Computed values

Bi6TeSe5 (P3m1), -0.5% equibiaxial strain in (0001) by PBE+D3(BJ) → strain normal to the (0001) plane 0.586 %